Simulation summary

Task: estimate the r²SCAN+rVV10 result for the MoSi$_{2}$(110)/w-Al$_{0.86}$B$_{0.14}$N(0001)/MoSi$_{2}$(110) heterostructure under short-circuit boundary conditions (8 cation planes thick, ordered alloy with zigzag chains of the rarer cation, tetragonal MoSi2 strained to fit the film, abrupt single-domain model) (remark: not checked against measurements; an electrode reconstructed).
Answer: out-of-plane polarization in the film's middle as a share of the bulk's 100 %